Calculations on a vacancy on the Ga site near the interface of Si$_3$N$_4$ on both polar surfaces of Al$_{0.25}$Ga$_{0.75}$N (3.9 Å into the Al0.25Ga0.75N from interface 2, the N face, (000-1), of Al0.25Ga0.75N against Si3N4, at a site bonded to 4 N) with TASK (remark: one site in one model; a nearby site is lower; a lower state of another sort isn't counted; the same calculation in HSE06 missed its lab check) yield a 0/-1 trap level above the Al$_{0.25}$Ga$_{0.75}$N valence band edge of 1.17 eV. With HISS, we obtain for interstitial O near the interface of SiO2 on the polar faces of Al0.25Ga0.75N (0.5 Å into the amorphous SiO2 from interface 2, the N face, (000-1), of Al0.25Ga0.75N against SiO2, bonded to 1 Ga + 1 Si at charge +2, bonded to 1 Ga + 1 Si at charge -2) (remark: one site in one model; a metastable level in HSE06; includes a wider rearrangement of the stack; an unsure charge correction; its depth differs with its charge; the same calculation in HSE06 missed its lab check) a -1/-2 trap level above the Al$_{0.25}$Ga$_{0.75}$N valence band edge of 1.43 eV. Calculations on O substituting for N near the interface of Al$_2$O$_3$ on Al$_{0.25}$Ga$_{0.75}$N(0001) (3.6 Å into the Al0.25Ga0.75N from interface 1, the Ga face, (0001), of Al0.25Ga0.75N against Al2O3) with HISS (remark: one site in one model; a metastable level in HSE06; the same calculation in HSE06 missed its lab check) yield a +1/0 trap level above the Al$_{0.25}$Ga$_{0.75}$N valence band edge of 4.59 eV and a 0/-1 trap level above the Al$_{0.25}$Ga$_{0.75}$N valence band edge of 4.02 eV.